* NaTl₃Pa₂S₆ in C2/m: r2SCAN+rVV10 energy of formation -1.29 eV per atom
* Na₂MnRh₂Se₆ in C2/m: r²SCAN energy of formation -0.80 eV per atom
* PdAu₁₄As in Amm2: r²SCAN energy of formation 0.03 eV per atom
* TbDy(PO₄)₂ in I4̄m2: r²SCAN energy of formation -3.32 eV per atom
* AgCdTeBr in R3m: r2SCAN+rVV10 energy of formation -0.44 eV per atom
* Cr₆CoRh₅ in Immm: r²SCAN energy of formation -0.08 eV per atom
* La₃Rh₇Au₂ in R3̄m: r²SCAN energy of formation -0.61 eV per atom
* LaRhAg in Pmma: r²SCAN energy of formation -0.46 eV per atom